DFT results

Task: estimate the a learned potential, which relaxed it where DFT didn't result for Y2Ru2Al (P4/mbm).
Answer: volume from machine-learning force field relaxation without DFT refinement 19.68 Å^3/atom, formation energy of the structure optimised solely with a machine-learnt potential -0.433 eV per atom and distance to the convex hull for the structure optimised solely with a machine-learnt potential 59 meV per atom

Q: What does a learned potential, which relaxed it where DFT didn't give for Sc2Zr2S5 (P-3m1, trigonal)?
A: The volume from machine-learning force field relaxation without DFT refinement is 18.92 Å^3/atom, the formation energy of the structure optimised solely with a machine-learnt potential is -1.871 eV per atom and the distance to the convex hull for the structure optimised solely with a machine-learnt potential is 185 meV per atom.

Task: estimate the a learned potential, which relaxed it where DFT didn't result for SrCoBeP2 (I-4m2).
Answer: volume from machine-learning force field relaxation without DFT refinement 16.24 Å^3/atom, formation energy of the structure optimised solely with a machine-learnt potential -0.750 eV per atom and distance to the convex hull for the structure optimised solely with a machine-learnt potential 107 meV per atom

Task: estimate the the learned potential PET-MAD, at its own relaxed structure and not DFT's result for Hf2CuSb3 (P-4m2, tetragonal).
Answer: volume from machine-learning force field relaxation without DFT refinement 21.83 Å^3/atom, formation energy of the structure optimised solely with a machine-learnt potential -0.384 eV per atom and distance to the convex hull for the structure optimised solely with a machine-learnt potential 59 meV per atom

Task: estimate the a learned potential, which relaxed it where DFT didn't result for Li6CaCu2Al (R-3m, rhombohedral).
Answer: volume from machine-learning force field relaxation without DFT refinement 18.28 Å^3/atom, formation energy of the structure optimised solely with a machine-learnt potential -0.020 eV per atom and distance to the convex hull for the structure optimised solely with a machine-learnt potential 72 meV per atom

Task: estimate the a learned potential, which relaxed it where DFT didn't result for BaIrPb2 (Cmcm, orthorhombic).
Answer: volume from machine-learning force field relaxation without DFT refinement 26.87 Å^3/atom, formation energy of the structure optimised solely with a machine-learnt potential -0.329 eV per atom and distance to the convex hull for the structure optimised solely with a machine-learnt potential 108 meV per atom

Q: What does a learned potential, which relaxed it where DFT didn't give for Ti3NiB4 (Pmmm, orthorhombic)?
A: The volume from machine-learning force field relaxation without DFT refinement is 9.71 Å^3/atom, the formation energy of the structure optimised solely with a machine-learnt potential is -0.850 eV per atom and the distance to the convex hull for the structure optimised solely with a machine-learnt potential is 24 meV per atom.

Task: estimate the a learned potential, which relaxed it where DFT didn't result for ZrOsZn (Cmcm, orthorhombic).
Answer: volume from machine-learning force field relaxation without DFT refinement 16.92 Å^3/atom, formation energy of the structure optimised solely with a machine-learnt potential -0.292 eV per atom and distance to the convex hull for the structure optimised solely with a machine-learnt potential 140 meV per atom